Simulation summary

compound & space group & case & method & remark & result & experimental value \\
\hline
CoGa2 & P4/mmm & - & DFT (PBEsol) & - & intrinsic resistivity at 300 K 9 μΩ·cm & - \\
Cu$_{2}$Hf & P6/mmm & +2.25% (0001) biaxial strain, out-of-plane dimension fixed & DFT (r2SCAN) & without LO-TO splitting & highest optical phonon frequency at Γ 215 cm⁻¹ & - \\
HfInPd$_{2}$ & P4/mmm & - & TPSS & - & density of states within about 0.2 eV of the Fermi energy 0.516 states/eV per atom; average Fermi velocity 4.236 10⁵ m/s & - \\
La2AgAl7 & P4mm & - & DFT-LDA & doubtful: the average over energy may be far from the value at the Fermi level itself, and can even change the other way & density of states within about 0.2 eV of the Fermi energy 0.380 states/eV per atom & - \\
Al$_{3}$V$_{2}$Nb & C2/m & - & rev-vdW-DF2 & - & density of states within about 0.2 eV of the Fermi energy 0.639 states/eV per atom & - \\
In$_{2}$Cu & Fm$\bar{3}$m & - & hybrid DFT (HSE06) & - & formation energy -0.1 eV per atom & - \\
2H-SiC & P6$_{3}$mc & uniaxially strained by +0.8% along [1$\bar{1}$00] & B1WC & - & theoretical bandgap energy 3.2 eV & unstrained SiC (2H, P63mc): band gap = 3.3 eV (indirect) \\
half-Heusler MgLiSb & - & - & PBE0@PBE & - & theoretical minimum direct band gap 3.137 eV & - \\
CaAlSi & Cmcm & - & PET-OMat-S (machine-learned potential) & - & incompressibility 61 GPa & - \\
Y$_{2}$S$_{2}$Te & P$\bar{3}$m1 & - & DFT (PBEsol) & - & directionally averaged hole effective mass (harmonic mean) 0.356 m_0; Voigt–Reuss–Hill shear modulus 25.04 GPa; polycrystalline Young's modulus (Hill) 66.74 GPa; c$_{11}$ 93.95 GPa; c$_{12}$ 59.30 GPa & - \\
Al$_{5}$N$_{2}$P$_{2}$Sb & R3m & - & PET-OMat-S (machine-learned potential) & - & mean atomic volume 17 A^3/atom & - \\
YMg$_{2}$ & P6/mmm & - & HISS & - & c$_{13}$ 22.50 GPa; c$_{33}$ 62.21 GPa; c$_{44}$ 25.16 GPa; ν$_{VRH}$ 0.206; polycrystalline longitudinal sound velocity 5.354 km/s; v$_{t}$ (polycrystal) 3.257 km/s & - \\